First-principles data

trigonal Zn3NiTe5 in P3 was studied in r2SCAN+rVV10, where its heat of formation equals -0.39 eV atom⁻¹.
orthorhombic Mn3BC in Cmcm was studied in r²SCAN, where its heat of formation equals -0.17 eV atom⁻¹.
hexagonal SbSiTe4 in P6_3/mmc was studied in r2SCAN+rVV10, where its heat of formation equals 0.08 eV atom⁻¹.
Ni3P4 in Pmn21 (no spin) was studied in r2SCAN+rVV10, where its heat of formation equals -0.40 eV atom⁻¹.
Na2Mg(SO3)2·2H2O in P-1 was studied in r2SCAN+rVV10, where its heat of formation equals -1.66 eV atom⁻¹.
rhombohedral Sr7Ta4V2O21 in R32 was studied in r²SCAN, where its heat of formation equals -3.22 eV atom⁻¹.
Within r2SCAN+rVV10, monoclinic ScIn3S6 in P2_1/m is found to have a heat of formation of -1.10 eV atom⁻¹.
monoclinic Tl4O(CO3) in C2/m was studied in r²SCAN, where its heat of formation equals -0.99 eV atom⁻¹.
rhombohedral Y5ScFe12Os6B12 in R-3m was studied in r²SCAN, where its heat of formation equals -0.33 eV atom⁻¹.
Within r²SCAN, BaSrY2S5 in Cmcm is found to have a heat of formation of -2.44 eV atom⁻¹.
Within r2SCAN+rVV10, N2S3Cl in Pbca is found to have a heat of formation of 0.24 eV atom⁻¹.
LiCuAsO4 in P42/m was studied in r2SCAN+U, where its heat of formation equals -1.51 eV atom⁻¹.
Within r2SCAN+U, orthorhombic Y4FeTaO10 in Pmc2_1 is found to have a heat of formation of -3.27 eV atom⁻¹.
Within r2SCAN+U, tetragonal BaHfO2(O2) in P4_2/mmc is found to have a heat of formation of -2.94 eV atom⁻¹.
antiperovskite Fe3RhN was studied in r²SCAN, where its heat of formation equals -0.14 eV atom⁻¹.
BaCuO2 in Pnma was studied in HSE06, where its heat of formation equals -1.68 eV atom⁻¹.